DFT results

| compound | system | functional | remark | dissociation energy at 0 K [eV] |
|---|---|---|---|---|
| gas-phase dissociation StBu⁺ (rearranged) → tBu + S⁺ | parent molecule: tert-butanethiyl radical | ωB97M-V//ωB97X-D3(BJ) | not checked against measurements | 7.06 |
| the gas-phase dissociation WCl2Br2⁻ → WCl2Br + Br⁻ | - | ωB97M-V//ωB97X-D3(BJ) | not checked against measurements | 2.27 |
| gas-phase dissociation SiMe2F2⁺ → SiMe2F⁺ + F | - | ωB97M-V//ωB97X-D3(BJ) | not checked against measurements | 3.10 |
| gas-phase dissociation Zr(NMe2)⁻ → Zr⁻ + NMe2 | - | ωB97M-V//ωB97X-D3(BJ) | not checked against measurements; an atom's spin-orbit lowering may be too small | 3.55 |